Computed values

crystal & symmetry & case & method & remark & result \\
\hline
ZrSn$_2$SiO$_8$ & #156 & - & PW91 & - & m$_e$* 0.69 m0 \\
BaFCl & #129 & on the lattice of PbFCl & DFT (PBE) & - & lowest zone-center optical phonon frequency (negative if imaginary) 81.73 cm-1 \\
Cu$_3$AgBr$_4$ & #215 & - & GFN1-xTB (tight binding) & - & elastic stiffness constant C$_{44}$ 11.87 GPa; Poisson's ratio ν$_H$ in the Hill approximation 0.411; polycrystalline longitudinal sound velocity 3.481 km s⁻¹; transverse wave speed c$_T$ in a polycrystalline solid 1.355 km s⁻¹; Debye temperature (elastic) 154.2 K \\
Mg$_2$GeSiO$_6$ & #146 & - & SevenNet-0 (machine-learned potential) & without LO-TO splitting & highest Γ-point phonon frequency 726 cm-1 \\
CdZnTe2 & P3m1 & +1.5% biaxial strain in the (0001) plane & bond-order (force field) & - & total energy per atom referenced to zero strain 3.951 meV atom⁻¹; average in-plane stress (σ$_{xx}$ + σ$_{yy}$)/2 (tensile > 0) 1.304 GPa \\
SiGe & Pmna & -3% biaxial strain in the (001) plane & r2SCAN meta-GGA & - & d$_{max}$ from Si to its first coordination shell 2.372 Å; lattice strain Δd/d$_0$ of the (001) planes 2.140 % \\
In3Ga4AlAs8 & Pm & -1% biaxial strain in the (001) plane & DFT (PBE) & - & total energy per atom referenced to zero strain 2.010 meV atom⁻¹; average in-plane stress (σ$_{xx}$ + σ$_{yy}$)/2 (tensile > 0) -1.191 GPa \\
AlInO$_3$ & #194 & - & DFT (PBEsol) & - & calculated direct band gap 2.611 eV \\